## CsInSi7Te12 [P1, triclinic]
r²SCAN results
lattice thermal conductivity along a at 300 K by the Boltzmann equation in r2SCAN: 0.17 W/(m K)
lattice thermal conductivity along b at 300 K by the Boltzmann equation in r2SCAN: 0.17 W/(m K)
lattice thermal conductivity along c at 300 K by the Boltzmann equation in r2SCAN: 0.16 W/(m K)
free path beyond which half of the heat is carried at 300 K by the Boltzmann equation in r2SCAN: 2.1 nm
mean lattice thermal conductivity with one isotope of each element at 300 K by the Boltzmann equation in r2SCAN: 0.17 W/(m K)
share of the heat-carrying phonons' scattering that is by four-phonon collisions at 300 K by the Boltzmann equation in r2SCAN: 30.8 %

## MgAl3GeN5 [P21, monoclinic]
r²SCAN, of the electrons alone, at long wavelengths results
birefringence: 0.045
refractive index: 2.091

## Ga3AlAs4 [I-42m]
r²SCAN+rVV10 with the gap of HSE06, with independent particles results
highest principal refractive index at 1550 nm: 3.19

## Cu3GaTe2I2 [P-4m2, tetragonal]
r²SCAN results
volume: 27 Å³ per atom

## Mg2CdO3 [P-3m1, trigonal]
r²SCAN results
bulk modulus: 158 GPa

## Hf3S4 [Pnnm, orthorhombic]
derived from Boltzmann transport at a constant relaxation time (r²SCAN's bands fitted to HSE06's, with spin-orbit coupling), and from Boltzmann transport with scattering in proportion to the density of states (r²SCAN's bands fitted to HSE06's, with spin-orbit coupling) results
Seebeck coefficient without doping at 300 K on which both models agree: 0.0 μV/K

## Hf2Ta2C2SbP [P-6m2, hexagonal]
PBEsol results
shear modulus: 98 GPa
Young's modulus: 251 GPa

## PaTe5 [Cmcm, orthorhombic]
r²SCAN+rVV10 results
density: 6.94 g/cm³
energy above competing phases: 84 meV/atom
cohesive energy: 3.69 eV/atom
states at Fermi level: 0.49 per eV per atom

## LiMgAsS4 [I-4, tetragonal]
r²SCAN results
net moment: 0.0 μB per atom

## ZrTaN [P4/nmm, tetragonal]
r²SCAN results
shear modulus: 111 GPa
Young's modulus: 285 GPa

## (PH2F2)(BF4) [P1, triclinic]
the Bethe-Salpeter equation for an X-ray absorption spectrum (on r²SCAN's bands) results
cross-section at the first peak of the P K edge by the Bethe-Salpeter equation: 0.63 Mb

## RaTaNbSe4 [Pbcm, orthorhombic]
HSE06 results
computed band gap: 0.8 eV

## Cs2InAsTe [C2/m, monoclinic]
r²SCAN+rVV10 results
net moment: 0.0 μB per atom

## ScGa2 [Cmcm], (011) surface
r²SCAN+rVV10 results
work function: 4.2 eV

## CaAl2O4 [P21/m, monoclinic]
HSE06 results
computed least direct gap: 6.89 eV

## ZnGeTeO6 [P312]
r²SCAN results
density: 6.19 g/cm³
energy above competing phases: 5 meV/atom
cohesive energy: 4.16 eV/atom

## RbBiO2 [C2/c, monoclinic]
r²SCAN results
highest vibration at Γ, without the longitudinal shift: 553 cm⁻¹
strongest Raman line between 120 and 400 cm⁻¹: 126 cm⁻¹
scattering efficiency of the strongest Raman line between 120 and 400 cm⁻¹: 197.8 10⁻⁹ per cm and steradian
share of the strongest Raman line between 120 and 400 cm⁻¹ in the spectrum's area: 20 %
scattering efficiency of all the Raman lines between 120 and 400 cm⁻¹, longitudinal ones aside: 287.3 10⁻⁹ per cm and steradian

## FeRh3Be16Al4 [P-43m, cubic]
r²SCAN results
density: 4.60 g/cm³
energy above competing phases: 5 meV/atom
cohesive energy: 4.48 eV/atom
states at Fermi level: 0.20 per eV per atom

## LaAg8Al4 [I4/mmm, tetragonal]
Meep, on r²SCAN results
wire-grid extinction ratio at 365 nm: 23.1 dB
wire-grid transmittance at 365 nm: 65 %

## Y3S3Cl [Pm-3m]
r²SCAN results
bulk modulus: 83 GPa

## Fe3Pt(110) surface [Pm-3n, cubic]
r²SCAN results
work function: 3.8 eV

## WFe2B2 [P4/mbm, tetragonal]
r²SCAN results
bulk modulus: 274 GPa

## Ag2O3 [Fdd2]
r²SCAN+U results
energy of formation: -0.1 eV per atom
measured: formation enthalpy = 33.9 kJ/mol, or 0.0703 eV/atom (298 K)

## Cu2ZnTi2Ta2O12 [P222]
r²SCAN+U results
energy of formation: -2.6 eV per atom

## orthorhombic Y2W3O12
r²SCAN+rVV10 results
computed least direct gap: 5.21 eV

## CmVO4 [P21/c, monoclinic]
r²SCAN results
bulk modulus: 113 GPa

## CaNb2CN2 [P63/mmc, hexagonal]
r²SCAN results
density: 6.09 g/cm³
energy above competing phases: 135 meV/atom
cohesive energy: 6.38 eV/atom
states at Fermi level: 0.18 per eV per atom

## Be8BAsSe2S6 [P3m1], temperature: 300
r²SCAN results
lattice thermal conductivity along c at 300 K by the Boltzmann equation in r2SCAN: 29.59 W/(m K)

## rhombohedral Ca3SiO5
HSE06 results
lattice thermal conductivity along a at 300 K by the Boltzmann equation in HSE06: 2.77 W/(m K)
lattice thermal conductivity along b at 300 K by the Boltzmann equation in HSE06: 2.77 W/(m K)
lattice thermal conductivity along c at 300 K by the Boltzmann equation in HSE06: 2.49 W/(m K)
free path beyond which half of the heat is carried at 300 K by the Boltzmann equation in HSE06: 13.0 nm
mean lattice thermal conductivity with one isotope of each element at 300 K by the Boltzmann equation in HSE06: 2.68 W/(m K)
share of the heat-carrying phonons' scattering that is by four-phonon collisions at 300 K by the Boltzmann equation in HSE06: 11.0 %

## ZnHf4S8 [F-43m, cubic]
r²SCAN+rVV10 results
volume: 21 Å³ per atom

## PbSnTeSe [P4/nmm, tetragonal]
r²SCAN+rVV10 results
energy of formation: -0.5 eV per atom

## Co3Sn3Ge3IrTe6(10-11) surface [R-3, rhombohedral], spin polarisation off
r²SCAN results
surface energy: 0.7 J/m²